DFT results

- methylated amorphous SiO2 (a model of SiOCH), with 2.8 Si-CH3 and 1.4 OH per nm², reaction O-H* + Ru(EtCp)2 → O-Ru(EtCp)* + EtCpH (Ru(EtCp)2 = bis(ethylcyclopentadienyl)ruthenium) at a full inhibitor layer of (diethylamino)trimethylsilane (bound by SiMe3(NEt2) + H* → SiC3H9* + C4H11N; 0.7 per nm²), 1.45 nm² cell, gas at 10 Pa: transition-state theory on r2SCAN+rVV10 (remark: not checked against measurements; one patch of a glass that a learned potential made; the slab may have a lower form; with estimated vibrations) activation energy of the reaction from the adsorbed state, from the local Arrhenius slope at 250 °C 2.42 eV, log10 of the prefactor of the reaction from the adsorbed state in s⁻¹ at 250 °C 13.2, log10 of the surface reaction rate constant relative to the adsorbed state, k in s⁻¹, T = 250 °C -10.1, log10 of the backward rate constant (s⁻¹) at 250 °C 7.1, Arrhenius desorption energy E_des of the gaseous product, T = 250 °C 1.30 eV, lg(A/s⁻¹), desorption of the gaseous product, T = 250 °C 19.2